According to r²SCAN, a Ga atom (bonded to 5 O; 2.97 Å from the defect) at an O vacancy holding one H (charge -1; as H on metal; the missing O was bonded to 3 In and 1 Ga; nearest metals Ga at 1.9 Å, In at 2.6 Å, In at 2.7 Å, In at 3.1 Å and Ga at 3.2 Å) in amorphous InGaZnO4 of low density (5.53 g/cm³) (remark: not checked against measurements; a learned potential made the glass; metals trap two of the electrons, and in HSE06 such forms are almost never as stable as charge +1; includes a lasting rearrangement of the glass; without the cell's charged background, about 0.2 eV higher per unit of positive charge; with the core hole its sign may differ) has a Ga 1s BE shift (initial state only) vs. mean Ga BE of the defect-free film of 0.01 eV and an initial-state ΔBE(Ga 1s) vs. the same atom without the defect of -0.19 eV.